crystal  symmetry  system  functional  result
Ti3WMo2B4  Amm2  -  r2SCAN+SOC  D(E) averaged from about 0.4 eV below to about 0.4 eV above E_F 0.349 states/eV per atom
RbBe4As3  P4/mmm  neutral Rb vacancy, 32-atom cell  r²SCAN  mean outward relaxation of the nearest neighbours around the defect -0.007 angstrom; largest atomic shift in the host crystal 0.032 angstrom